Computed values

We ran HISS on a regular O atom (as a self-trapping site) near the interface of SiO2 on the polar faces of 4H-SiC (1.0 Å into the amorphous SiO2 from interface 1, the Si face, (0001), of 4H-SiC against SiO2, at a site bonded to 2 Si, Fermi level at the VBM of 4H-SiC) (remark: one site in one model; not checked against measurements) and found that its E_form in charge state q = 0, referenced to the as-built neutral configuration is 0.00 eV.
We ran HSE06 hybrid DFT on a regular Ga atom (as a self-trapping site) near the interface of amorphous Al2O3 on amorphous InGa3Zn2O8 (4.1 Å into the amorphous InGa3Zn2O8 from interface 1, at a site bonded to 4 O, Fermi level at the VBM of amorphous InGa3Zn2O8) (remark: one site in one model; not checked against measurements) and found that its E_form in charge state q = 0, referenced to the as-built neutral configuration is 0.00 eV.